Simulation summary

When the reaction Ru(EtCp)2 → Ru(EtCp)* + EtCp* (Ru(EtCp)2 = bis(ethylcyclopentadienyl)ruthenium) on amorphous InGaZnO4 with 6.9 OH/nm² (1.16 nm² cell) is calculated with r2SCAN+rVV10 (remark: crowded by its periodic images; one patch of a glass that a learned potential made; the saddle covers only part of the step; the slab has a lower form), the Ru-O distance at the transition state (a bond that the reaction forms) is 2.18 Å, the C-Zn distance at the transition state (a bond that the reaction forms) is 2.63 Å, the Ru-C distance at the transition state (a bond that the reaction breaks, shortest of 5) is 2.33 Å, the Ru-C distance at the transition state (a bond that the reaction breaks, longest of 5) is 3.70 Å and the lower bound on the transition state's imaginary frequency is 62 cm-1. When the gas-phase reaction H2O + Si(NH2)4 → NH3 + Si(OH)(NH2)3 (second reactant: a molecular model of an amino group; surface modeled: silicon nitride) is calculated with transition-state theory with Eckart tunneling on PW6B95-D3(BJ)//ωB97X-D3(BJ) (remark: not checked against measurements), the log10 of the rate constant in cm³ molecule⁻¹ s⁻¹ (100 °C, high-pressure limit) is -23.8, the log10 of the rate constant in cm³ molecule⁻¹ s⁻¹ (200 °C, high-pressure limit) is -21.6, the log10 of the rate constant in cm³ molecule⁻¹ s⁻¹ (300 °C, high-pressure limit) is -20.1 and the log10 of the rate constant in cm³ molecule⁻¹ s⁻¹ (400 °C, high-pressure limit) is -19.1. We ran r²SCAN on Mo substituting for Si at the coincidence interface of tetragonal MoSi2(110) with N-terminated WC-type TaN(0001) (most stable site, one antisite atom per 0.71 nm², matched at 4:9 surface cells, rotated by 0.1°, TaN strained by 2.8% and 2.5%) (remark: an idealized interface, with no sites tried inside the TaN) and found that its shortest Mo-N distance from the antisite atom is 1.92 Å, its shortest Mo-Mo distance from the antisite atom is 2.62 Å, its Bader charge of the Mo antisite atom is 1.43 e, its Hirshfeld magnetic moment of the Mo antisite atom is 0.00 μB and its Voronoi volume of the Mo antisite atom is 14.1 Å³. We ran transition-state theory with Eckart tunneling on ωB97M-V//ωB97X-D3(BJ) on the ligand redistribution AlH(CH3)2(g) + SiH2I2(g) → AlH(CH3)I(g) + SiH2ICH3(g) (remark: not checked against measurements) and found that its log10 of the rate constant in cm³ molecule⁻¹ s⁻¹ (100 °C, high-pressure limit) is -26.6, its log10 of the rate constant in cm³ molecule⁻¹ s⁻¹ (200 °C, high-pressure limit) is -24.2, its log10 of the rate constant in cm³ molecule⁻¹ s⁻¹ (300 °C, high-pressure limit) is -22.6 and its log10 of the rate constant in cm³ molecule⁻¹ s⁻¹ (400 °C, high-pressure limit) is -21.5. When germanium substituting for silicon (Ge_Si) in α-quartz SiO2 in P3_221 is calculated with r2SCAN with HSE06 band edges (remark: an unsure finite-size correction), the zero phonon line (hole capture at charge -2) is 6.22 eV, the relaxation energy (hole capture at charge -2) is 2.59 eV, the mean phonon energy (hole capture at charge -2) is 53 meV, the classical barrier to nonradiative capture (hole capture at charge -2) is 1.27 eV and the emission width at 300 K (hole capture at charge -2) is 0.99 eV. We ran r²SCAN on polar orthorhombic (Pca21) Hf0.5Zr0.5O2 with Si on 6.25% of the cation sites ((001) film at -3% biaxial strain, one quasi-random Hf15Zr15Si2O64 cell) (remark: not checked against measurements) and found that its lattice constant a is 5.160 Å, its lattice constant b is 4.883 Å and its lattice constant c is 5.157 Å. We ran ωB97M-V//ωB97X-D3(BJ) on gaseous GeF(NH2)2 (name: diamidofluorogermanium) and found that its Ge 4p share of the orbital emptied by vertical ionization is 31 %, its N 2p share of the orbital emptied by vertical ionization is 29 %, its Ge 4s share of the orbital emptied by vertical ionization is 24 %, its F 2p share of the orbital emptied by vertical ionization is 7 %, its share of the orbital emptied by vertical ionization that lies outside the free atoms' occupied shells is 4 % and its root-mean-square radius of the orbital emptied by vertical ionization is 1.7 Å. When SiClF2 adsorbed on Si-terminated TaSi2(10-12) is calculated with optB88-vdW//rev-vdW-DF2 (remark: the same calculation in rev-vdW-DF2 missed its lab check), the formation energy (against HF(g), SiH4(g), HCl(g) and H2(g)) is -4.19 eV. When the product complex of the gas-phase ligand exchange WOCl4 + Al(N(CH3)2)3 → WO(N(CH3)2)Cl3 + Al(N(CH3)2)2Cl (singlet) is calculated with ωB97X-D3(BJ), the W-Cl distance (bond that the reaction breaks) is 2.69 Å, the W-Cl Mayer bond order (bond that the reaction breaks) is 0.42, the Al-N distance (bond that the reaction breaks) is 3.63 Å, the Al-N Mayer bond order (bond that the reaction breaks) is 0.00, the W-N distance (bond that the reaction forms) is 1.92 Å and the W-N Mayer bond order (bond that the reaction forms) is 1.36. When an In atom (bonded to 5 O; 3.17 Å from the defect) at interstitial H (charge -1; as a hydroxyl; nearest metals Zn at 2.4 Å, Zn at 2.5 Å, Ga at 2.5 Å, Ga at 2.8 Å and In at 3.2 Å) in amorphous In-Ga-Zn oxide (In:Ga:Zn = 1:1:4) is calculated with r²SCAN (remark: not checked against measurements; a learned potential made the glass; it may ionize in a larger cell; metals trap two of the electrons, and in HSE06 such forms are almost never as stable as charge +1; includes a lasting rearrangement of the glass; without the cell's charged background, about 0.2 eV higher per unit of positive charge; with the core hole its sign may differ), the initial-state In 1s binding-energy shift (relative to its element's mean in the defect-free film) is 0.02 eV and the initial-state In 1s binding-energy shift (relative to the same atom without the defect) is -0.12 eV. We ran HISS on (O2)_i in amorphous In–Ga–Zn–O (In:Ga:Zn = 3:1:2) (mean over sites beside voids) (remark: a learned potential made the glass; not checked against measurements, and a related check on crystals missed) and found that its transition level below conduction band (0/-2) is 0.94 eV, its transition level below conduction band (0/-1) is 1.01 eV and its transition level below conduction band (-1/-2) is 0.78 eV. When an F atom (in F5Mo; bonded to Mo, and to Ni of the surface) of reacted MoF6 (split into F4Mo (on Ni and Si) and 2 × F (on Si)) on clean NiSi(010) slab (Miller indices referred to the Pnma cell with b shortest) (coverage 0.89 per nm²) is calculated with RPBE ΔSCF on r2SCAN+rVV10 geometries (remark: not checked against measurements; the thin slab distorts; the surface is metastable, as it has a lower form; other products may be lower), the core-level F 1s binding-energy shift (relative to F bonded to Mo in gaseous MoF6, after adding the adsorbate-free surface's work function) is -4.36 eV. We ran rev-vdW-DF2 on the reaction CH2OH* → CHOH* + H* on Al/Sc-terminated Al3Sc(111) (remark: this method missed its lab check) and found that its activation barrier from the adsorbed reactant is 1.19 eV. We ran optB88-vdW//rev-vdW-DF2 on atomic N adsorbed on Si-terminated C54-TiSi2(111) (remark: the same calculation in rev-vdW-DF2 missed its lab check) and found that its formation energy (against NH3(g) and H2(g)) is -0.49 eV. We ran optB88-vdW//r2SCAN+rVV10 on the reaction O-H* + MoO2Br2 → O-MoOBr2(OH)* on TiN(111) capped by 1 ML O in the next-layer N positions, with one in three O bearing H (0.93 nm² cell) (remark: not checked against measurements) and found that its reaction energy (from the separated reactants to the adsorbed products) is -1.23 eV. When Sc/F co-doped o-Hf0.5Zr0.5O2 (nonpolar Pbcn, Sc on 6.25% of cation sites, F on 3.12% of anion sites) (stress-free, one quasi-random Hf15Zr15Sc2O62F2 cell) is calculated with r2SCAN+rVV10 (remark: not checked against measurements), the calculated band gap (counting any defect levels) is 5.09 eV.